Calculated properties

ωB97M-V//ωB97X-D3(BJ) predicts that the gas-phase reaction HfCpCl3 + Si(OH)(NH2)3 → Hf(OSi(NH2)3)Cl3 + CpH (second reactant: a molecular model of a silanol on nitride; surface modeled: silicon nitride) (remark: another of the model's groups binds in the highest saddle, which may lie too low) has a ratio of the Eckart tunneling-corrected to the uncorrected rate constant for the highest TS at 100 °C of 3, a ratio of the Eckart tunneling-corrected to the uncorrected rate constant for the highest TS at 200 °C of 2, a ratio of the Eckart tunneling-corrected to the uncorrected rate constant for the highest TS at 300 °C of 1.6 and a ratio of the Eckart tunneling-corrected to the uncorrected rate constant for the highest TS at 400 °C of 1.4.

HSE06 (partly with r2SCAN force constants) + T-matrix and Boltzmann transport predicts that B at the O position in periclase (MgO) (charge state +3, off-site B (interstitial–vacancy-like), free-carrier scattering neglected, defect concentration 1×10²⁰ cm⁻³) (remark: the same calculation in r2SCAN missed its lab check on dopants that give free carriers; the defect's scattering is probably a little low) has a suppression of the phonon thermal conductivity at room temperature of 36 % and a thermal resistivity increment ΔW (300 K) of 10 m K/kW.

r2SCAN + dilute-defect thermodynamics predicts that interstitial Al in Ni2Al3 [P-3m1] (remark: not checked against measurements) has an effective E_f of the defect in stoichiometric material at low T of 0.68 eV.

r2SCAN+rVV10 gives Pbca ZrO₂ doped with Mo on 12.5% of cation sites, charge-compensated by vacancies on 6.25% of cation sites (no applied stress, one SQS realization with cell contents Zr₂₆Mo₄O₆₄) (remark: not checked against measurements) a calculated band-gap energy (counting any defect levels) of 2.06 eV.

optB88-vdW//rev-vdW-DF2 predicts that the reaction Ta((CH3)3CN)N* → Ta((CH3)3CN)* + N* on N-terminated ε-TaN(10-11) (remark: this method puts whole depositions too far uphill) has a Δ_rE for separately adsorbed species of 0.80 eV.

scalar-relativistic LDA gives a pair of neutral O and Rb atoms in vacuum (energies in the center-of-mass system, classical scattering by the repulsive branch of the lowest state identified) (remark: not checked against measurements) a momentum transfer cross-section σ_mt at a collision energy of 100 eV of 2.59 Å², a momentum transfer cross-section σ_mt at a collision energy of 300 eV of 1.58 Å², a momentum transfer cross-section σ_mt at a collision energy of 1000 eV of 0.752 Å² and a momentum transfer cross-section σ_mt at a collision energy of 3000 eV of 0.334 Å².

B2GP-PLYP-D3(BJ)//ωB97X-D3(BJ) gives GeH(NH₂)⁻ formation through loss of neutral NH₂ in DEA to gaseous GeH(NH₂)₂ (remark: not checked against measurements) a thermochemical onset at 0 K of 1.75 eV.

detailed balance with unit sticking on RPBE//rev-vdW-DF2 gives Al(C₂H₅)Br₂ on Al-terminated Al₃Ti(110) (remark: the same calculation in rev-vdW-DF2 missed its lab check on binding energies; some starts fell apart, so it may be short-lived) a log10 k_des(200 °C) in s⁻¹ of 8.6, a log10 k_des(300 °C) in s⁻¹ of 10.2 and a log10 k_des(400 °C) in s⁻¹ of 11.2.